Computed values

Ba3InSe4Cl (I4/mcm), (110) surface, ending in half a plane of Ba2Cl2 over 2 Se, from the bulk band edges by HSE06 -> conduction band minimum below the vacuum level 2.42 eV
strontium calcium hafnium oxide (SrCa3Hf4O12) (Pm), oxygen monovacancy, crystallographic site 1b, atomic coordinates (0.09, 0.5, 0.49) by r2SCAN with HSE06 band edges (remark: further charges may be stable) -> zero-phonon transition energy for hole capture by the q = +1 defect 3.65 eV, Franck-Condon shift d_FC for capture of a hole by a center of charge +1 1.16 eV, average vibrational quantum for hole capture by a center of charge +1 52 meV, lower limit of the Huang-Rhys parameter for hole capture at q = +1 22.4, crossing-point barrier for nonradiative multiphonon hole capture by the center in charge state +1 1.34 eV, photoluminescence peak energy for radiative recombination of a valence-band hole with the defect in charge state +1 2.49 eV
Bi2CuSbO6 (P21/c), antimony-on-bismuth antisite by r2SCAN with HSE06 band edges -> (+1/0) charge transition level above the VBM 0.75 eV, (+1/0) charge transition level below the CBM 2.12 eV, (0/-2) charge transition level above the VBM 2.08 eV, (0/-2) charge transition level below the CBM 0.79 eV
alpha-FeP4, phosphorus monovacancy, 4e site at (0.35, 0.11, 0.15), most favorable growth conditions for the defect by r2SCAN with HSE06 band edges (remark: further charges may be stable) -> charge-state +1 formation energy (E_F at the VB maximum) 1.93 eV, charge-state 0 formation energy (E_F at the VB maximum) 2.82 eV, charge-state -1 formation energy (E_F at the VB maximum) 3.96 eV, charge-state -2 formation energy (E_F at the VB maximum) 5.65 eV
strontium magnesium fluoride (SrMgF4) (Cmc21), substitutional scandium on the magnesium site, defect formation energy minimized over growth conditions by r2SCAN with HSE06 band edges -> charge-state +1 formation energy (E_F at the VB maximum) -6.77 eV, charge-state 0 formation energy (E_F at the VB maximum) 1.28 eV, charge-state -1 formation energy (E_F at the VB maximum) 9.96 eV, charge-state -2 formation energy (E_F at the VB maximum) 19.11 eV, charge-state -3 formation energy (E_F at the VB maximum) 28.97 eV
copper iron sulfide (Cu3FeS4) (I-42m), (101) surface plane, terminated by Cu over S, Cu, S and Fe by r2SCAN -> E_vac − E_F 5.69 eV
Mg4TeSe3 (R3m), substitutional fluorine on the tellurium site, defect formation energy minimized over growth conditions by r2SCAN+rVV10 with HSE06 band edges -> midgap formation energy 0.78 eV
PuSBr (Pmmn) by r2SCAN+rVV10 -> layer thickness between outermost atomic planes 6.43 angstrom, stacking period per layer in the parent crystal 7.75 angstrom, closest atomic contact between neighboring layers 3.73 angstrom
vanadium phosphide (V2P) (Pnma), (210) surface plane, terminated by P over V by r2SCAN -> E_vac − E_F 4.44 eV
Pr2O2Te (I4/mmm), substitutional chlorine on the oxygen site, defect formation energy minimized over growth conditions by r2SCAN with HSE06 band edges -> charge-state +1 formation energy (E_F at the VB maximum) 0.06 eV, charge-state 0 formation energy (E_F at the VB maximum) 2.34 eV
Zr5Sb3S (P63/mcm), aluminum dissolved at low concentration by r2SCAN (remark: it replaces Sb; with a chemical potential of -0.97 eV for the replaced atom) -> enthalpy of dissolution of the solute from its elemental form -0.62 eV
Fe2Si (P-3m1), dilute B solute on Si's site by r2SCAN -> solution energy at the solubility limit 1.92 eV, volume difference relative to the pure host -2.6 Å³ per solute atom